DFT results

Formula & Symmetry & Case & Method & Remark & Result \\
\hline
Zr3HfSe8 & R-3m & - & DFT (PBEsol) & - & calculated density 7.093 g/cm3; mean nearest-neighbor separation 2.668 angstrom; unit-cell parameter a 4.959 angstrom; c lattice constant 35.74 angstrom; mean bond length between the Se site and its 4 nearest neighbours 2.827 angstrom \\
AlBNP & P3m1 & on the lattice of AlBNAs & DFT (PBEsol) & - & elastic stiffness c33 305.9 GPa; elastic stiffness c44 77.49 GPa; polycrystalline Poisson's ratio ν (Hill average) 0.164; longitudinal sound speed in the polycrystalline material 9.749 km/s; speed of sound (shear waves, polycrystal) 6.181 km/s; θ$_D$ from elastic constants 875.5 K \\
Pt$_3$Al$_4$ & C2/m & on the lattice of Ni3Al4 & DFT (PBEsol) & - & density of states N(E) averaged over approximately E$_F$ ± 0.2 eV 0.305 states/eV per atom \\
Ni$_2$AgCu & Fm$\bar{3}$m & - & DFT (PBE) & - & atomic volume 13.0 Å3/atom \\
ZrTi$_3$O$_8$ & P$\bar{4}$m2 & -1.2% biaxial strain in the (110) plane & GFN1-xTB (tight binding) & doubtful & hole conductivity effective mass (directional harmonic mean) 3.680 mₑ \\
Ga5AlN6 & Cm & - & revPBE+D3(BJ) & - & hole conductivity effective mass (directional harmonic mean) 0.451 mₑ \\
W$_2$S$_3$Se & - & free-standing 2D crystal, +0.5% uniaxial strain along a shortest lattice vector & GFN1-xTB (tight binding) & - & calculated bandgap 2.11 eV \\
PbGeSb2TeSe4 & Cm & - & DFT (PBEsol) & doubtful: it includes the strain energy of another functional's geometry & formation energy per atom -0.21 eV/atom \\